| compound | system | functional | remark | result |
|---|---|---|---|---|
| oxidative addition of HBr to Rh(acac)(CO) to form RhH(acac)Br(CO) in the gas phase | acac: acetylacetonate | PW6B95-D3(BJ)//ωB97X-D3(BJ) | the same calculation in ωB97M-V missed its lab check on transition metals' reaction enthalpies | reaction enthalpy ΔHr (298 K) -134.0 kJ mol⁻¹ |
| amorphous In-Ga-Zn oxide (In:Ga:Zn = 3:2:1) | O atom (bonded to 3 In and 1 Ga; 3.65 Å from the defect) at an O vacancy (charge +2; the missing O was bonded to 4 In; nearest metals In at 2.3 Å, In at 2.4 Å, In at 2.6 Å, In at 2.7 Å and Ga at 3.3 Å) | r2SCAN | not checked against measurements; a learned potential made the glass; the structure isn't a minimum in HSE06; without the cell's charged background, about 0.2 eV higher per unit of positive charge; with the core hole its sign may differ | initial-state contribution to the O 1s binding energy shift from the average over O atoms in the defect-free film -0.52 eV; O 1s BE shift (initial state only, same atom, defective minus pristine) 0.17 eV |
| hydroxylated α-Al2O3(0001) surface with 15.3 bridging OH groups per nm² | band of the rock of CH2 bonded to C and Ru (mixed with the bend of OH bonded to two Al; twist of CH2 bonded to C and Ru; the 3rd highest in wavenumber of 3 such; one mode per cell) at the reacting site after the step Ru(dmbd)(CO)3 → Ru(dmbd)(CO)2* + CO (dmbd = 2,3-dimethylbutadiene), 1.4 nm² cell | PBEsol | such values missed their lab check in r2SCAN+rVV10; the product may have lower forms | ν̃_harm 747 1/cm |
| RhCl2 on the Al/Rh-terminated (110) surface of RhAl at an initial AlCl coverage of 5.9 nm⁻² | 1.01 nm² cell | rev-vdW-DF2 | this method missed its lab check on clean surfaces; the layer rearranges into a higher form than its reference, and a lower one may exist; an adsorbed state may be short-lived | formation energy (reference species: Rh(s), HCl(g), H2(g)) 0.23 eV; change in E_ads with respect to the pristine surface (positive = less strongly bound) 1.87 eV |